crystal  space group  system  method  remark  result
ordered Co2Hf0.5Zr0.5Si2  Cmmm  (001)-plane biaxial strain: -1.5%  DFT-PBEsol  -  E_strained − E_unstrained 8.281 meV atom⁻¹; mean biaxial stress (tension positive) -6.806 GPa
Ta3SbO10  Pmm2  +1.2% uniaxial strain parallel to [001]  PET-OMAD-S (machine-learned potential)  -  E_strained − E_unstrained 1.559 meV atom⁻¹; σ_uniaxial (tensile > 0) 3.006 GPa
Cs2TlBiBr6  Fm-3m  +1.5% biaxial strain in (001), no Poisson relaxation  DFT-PBE  -  E_strained − E_unstrained 1.939 meV atom⁻¹; mean biaxial stress (tension positive) 0.481 GPa
Ga5AlN6  P31m  (0001)-plane biaxial strain: +4.5%  PET-OMat-S (machine-learned potential)  -  E_strained − E_unstrained 53.97 meV atom⁻¹; mean biaxial stress (tension positive) 15.10 GPa
ordered Mg0.5Zn0.5  P63/mmc  (0001)-plane biaxial strain: +1%  CHGNet 0.3.0 (machine-learned potential)  -  E_strained − E_unstrained 0.533 meV atom⁻¹; mean biaxial stress (tension positive) 0.424 GPa
LaCu2Sn2  P4/nmm  +4.5% uniaxial strain parallel to [001]  DFT-r2SCAN  -  E_strained − E_unstrained 10.43 meV atom⁻¹; σ_uniaxial (tensile > 0) 3.625 GPa
Na2NiO2  Immm  +3% uniaxial strain along [100], other dimensions held  DFT (LDA)  -  E_strained − E_unstrained 8.351 meV atom⁻¹; σ_uniaxial (tensile > 0) 7.469 GPa
Fe9Co7  Pm-3m  -1.6% uniaxial strain parallel to [110]  MEAM (force field)  -  E_strained − E_unstrained 1.846 meV atom⁻¹; σ_uniaxial (tensile > 0) -3.068 GPa
MgSiPAs  R3m  +3% biaxial strain in (0001), no Poisson relaxation  LAK  doubtful  E_strained − E_unstrained 17.07 meV atom⁻¹
thortveitite (scandium disilicate)  -  (001)-plane biaxial strain: +1%  DFT-PBEsol  -  E_strained − E_unstrained 1.488 meV atom⁻¹; mean biaxial stress (tension positive) 2.292 GPa
Ruddlesden-Popper barium orthostannate  -  (110)-plane biaxial strain: -3%  MACE-MPA-0 (machine-learned potential)  -  E_strained − E_unstrained 21.20 meV atom⁻¹; mean biaxial stress (tension positive) -6.963 GPa
NiCuAl  P3m1  (10-10)-plane biaxial strain: +2.4%  DFT-PBE  doubtful: it includes the strain energy of another functional's geometry  E_strained − E_unstrained -1.525 meV atom⁻¹
Ta2NbN3  Imm2  +2.4% biaxial strain in the (001) plane, other dimensions held  MACE-MPA-0 (machine-learned potential)  -  E_strained − E_unstrained 25.67 meV atom⁻¹; mean biaxial stress (tension positive) 13.73 GPa
ceria (cerium dioxide)  Fm-3m  (001)-plane biaxial strain: -1%  PBE+D3  -  E_strained − E_unstrained 3.458 meV atom⁻¹; mean biaxial stress (tension positive) -3.947 GPa
SnSi2Ge3  P3m1  -1% uniaxial strain parallel to [1-100]  MACE-MPA-0 (machine-learned potential)  -  E_strained − E_unstrained 0.663 meV atom⁻¹; σ_uniaxial (tensile > 0) -0.876 GPa
PdNiGeSi  Pm  +1.6% uniaxial strain parallel to [100]  MACE-MPA-0 (machine-learned potential)  -  E_strained − E_unstrained 1.144 meV atom⁻¹; σ_uniaxial (tensile > 0) 1.604 GPa
ordered MgSi0.5Ge0.5N2  Pc  (010)-plane biaxial strain: +0.75%  DFT-PBEsol  -  E_strained − E_unstrained 1.206 meV atom⁻¹; mean biaxial stress (tension positive) 2.346 GPa
La3Y3TaNbO14  P1  (001)-plane biaxial strain: -0.8%  SevenNet-0 (machine-learned potential)  -  E_strained − E_unstrained 1.158 meV atom⁻¹; mean biaxial stress (tension positive) -1.600 GPa
IrV3O6  R3m  (0001)-plane biaxial strain: -3%  PET-OMAD-S (machine-learned potential)  -  E_strained − E_unstrained 19.98 meV atom⁻¹; mean biaxial stress (tension positive) -4.659 GPa
Al2CoCu  P4/mmm  +1.6% uniaxial strain parallel to [110]  MACE-MPA-0 (machine-learned potential)  -  E_strained − E_unstrained 1.797 meV atom⁻¹; σ_uniaxial (tensile > 0) 2.927 GPa
Fe3CoPt3Ni5  Pmm2  (001)-plane biaxial strain: -2.25%  EAM (force field)  -  E_strained − E_unstrained 5.562 meV atom⁻¹; mean biaxial stress (tension positive) -3.642 GPa
ordered Ga0.6Al0.4As0.8Sb0.2  R3m  +1.6% biaxial strain in (0001), no Poisson relaxation  DFT-PBEsol  -  E_strained − E_unstrained 5.671 meV atom⁻¹; mean biaxial stress (tension positive) 2.369 GPa
ordered W0.5Mo0.5  Cmmm  (010)-plane biaxial strain: +1.5%  LAK  doubtful  E_strained − E_unstrained 10.01 meV atom⁻¹
tungsten disulfide  P63/mmc  uniaxial [1-100] strain of +4.5%, laterally clamped  PET-OMat-S+D3(BJ) (machine-learned potential)  -  E_strained − E_unstrained 23.90 meV atom⁻¹; σ_uniaxial (tensile > 0) 9.338 GPa